{"compound": "RbAlSiS4", "space_group": "I222", "method": "DFT-PBEsol", "magnetization M [μ_B/atom]": 0.0}
{"compound": "Nd4TaNb3O16", "space_group": "P2", "method": "DFT-r2SCAN", "remark": "4f moments left out", "magnetization M [μ_B/atom]": 0.0}
{"compound": "SrCuPF", "space_group": "P4/nmm", "method": "DFT-r2SCAN", "magnetization M [μ_B/atom]": 0.0}
{"compound": "L10 PdZn", "space_group": "P4/mmm", "method": "r2SCAN+rVV10", "magnetization M [μ_B/atom]": 0.0}
{"compound": "LiPt2Al", "space_group": "P4/mmm", "method": "DFT-r2SCAN", "magnetization M [μ_B/atom]": 0.0}
{"compound": "Ga2AsSeBr", "space_group": "Pmn2_1", "method": "rev-vdW-DF2", "magnetization M [μ_B/atom]": 0.0}
{"compound": "Mg2GeO4", "space_group": "Pnma", "method": "DFT-r2SCAN", "magnetization M [μ_B/atom]": 0.0}
{"compound": "Li2RuSi3", "space_group": "P6_3/mmc", "method": "DFT-r2SCAN", "magnetization M [μ_B/atom]": 0.0}
{"compound": "Sr(BrO3)2·H2O", "space_group": "C2/c", "method": "DFT-r2SCAN", "magnetization M [μ_B/atom]": 0.0}
{"compound": "GeWO4", "space_group": "P2/c", "method": "r2SCAN+rVV10", "magnetization M [μ_B/atom]": 0.0}
{"compound": "Hg3IrF6", "space_group": "P-31m", "method": "optB86b-vdW", "remark": "the magnetic order is undecided", "magnetization M [μ_B/atom]": 0.2}
{"compound": "wurtzite MgS", "space_group": "P63mc", "method": "DFT-PBEsol", "magnetization M [μ_B/atom]": 0.0}
{"compound": "W2CrNiB3", "space_group": "Cmcm", "method": "r2SCAN+rVV10", "remark": "the magnetic order is undecided", "magnetization M [μ_B/atom]": 0.0}
{"compound": "TiMo", "space_group": "Fd-3m", "method": "DFT-r2SCAN", "magnetization M [μ_B/atom]": 0.5}
{"compound": "Li3GeSb3Te7", "space_group": "R3", "method": "r2SCAN+rVV10", "magnetization M [μ_B/atom]": 0.0}
{"compound": "NaAgSe", "space_group": "Pca2_1", "method": "DFT-r2SCAN", "magnetization M [μ_B/atom]": 0.0}
{"compound": "LaRu2Ga2B", "space_group": "P4/mmm", "method": "DFT-r2SCAN", "magnetization M [μ_B/atom]": 0.0}
{"compound": "Bi4SiO4(CO3)4", "space_group": "I-42d", "method": "DFT-HSE06", "magnetization M [μ_B/atom]": 0.0}
{"compound": "1T-germanium diiodide", "method": "vdW-DF-cx", "magnetization M [μ_B/atom]": 0.0}
{"compound": "MoO3·H2O", "space_group": "Cmcm", "method": "r2SCAN+rVV10", "magnetization M [μ_B/atom]": 0.0}
{"compound": "D023 Cu3Zn", "space_group": "I4/mmm", "method": "DFT-r2SCAN", "magnetization M [μ_B/atom]": 0.0}
{"compound": "BaTaO3", "space_group": "Pm-3m", "method": "DFT-PBEsol", "magnetization M [μ_B/atom]": 0.0}
{"compound": "NaPdTl2", "space_group": "P4/mmm", "method": "DFT-r2SCAN", "magnetization M [μ_B/atom]": 0.0}
{"compound": "orthorhombic perovskite NaPaO3", "method": "DFT-r2SCAN", "magnetization M [μ_B/atom]": 0.0}
{"compound": "barium plumbate (BaPbO3)", "space_group": "Imma", "method": "DFT-r2SCAN", "magnetization M [μ_B/atom]": 0.0}
{"compound": "CsLiBe2Cl6", "space_group": "P1", "method": "r2SCAN+rVV10", "magnetization M [μ_B/atom]": 0.0}
{"compound": "Ba2IrTaO6", "space_group": "Fm-3m", "method": "r2SCAN+rVV10", "magnetization M [μ_B/atom]": 0.0}
{"compound": "NpRh3", "space_group": "Pm-3m", "method": "DFT-r2SCAN", "magnetization M [μ_B/atom]": 0.0}
{"compound": "NaCuAs", "space_group": "P4/nmm", "method": "DFT-r2SCAN", "magnetization M [μ_B/atom]": 0.0}
{"compound": "cesium azide (CsN3)", "space_group": "C2/m", "method": "DFT-r2SCAN", "magnetization M [μ_B/atom]": 0.0}
{"compound": "CsBeCl3", "space_group": "Amm2", "method": "r2SCAN+rVV10", "magnetization M [μ_B/atom]": 0.0}
{"compound": "GaGe2As", "space_group": "R3m", "method": "r2SCAN+D4", "magnetization M [μ_B/atom]": 0.0}